I41md NbAs(001) on C2/m Sc2Si2O7(010) / r2SCAN+rVV10 / closest atomic contact across the interface 2.96 Å / interface dipole Δ 0.11 eV
VO_x-layered amorphous SiO₂/largely crystalline HfO₂ stack at a cation areal density of 10.9×10¹⁴ cm⁻² / DFT (r2SCAN) (remark: a learned potential made the glass; this method failed its lab check) / threshold voltage shift ΔVth -0.652 V / per-cation energy referenced to the corresponding crystalline oxide -0.039 eV
Ba₂LaNbO₆ in C2/m, niobium vacancy defect (VNb), growth conditions giving the lowest defect formation energy / r2SCAN with HSE06 band edges / defect formation energy at mid-gap 4.73 eV
Pd6AuAl in P4/mmm, 197Au Mössbauer spectrum / DFT (r2SCAN) / nuclear quadrupole splitting of Au 0.26 mm/s / Vzz at the Au nucleus 2.40 ×10²¹ V/m² / EFG asymmetry (Au) 0.00